First-principles data

ZnTe, shear strain of +4.5% between the [001] and [110] directions by mBEEF (remark: doubtful: the cell may not be fully relaxed) => calculated E_g (direct) 1.454 eV; vs experiment: unstrained ZnTe (zincblende, F-43m): band gap = 2.3 eV
ZrGe (Cmcm) by LDA => density of states within about 0.2 eV of the Fermi energy 0.318 states/eV per atom, mean magnitude of the group velocity on the Fermi surface 4.410 10⁵ m/s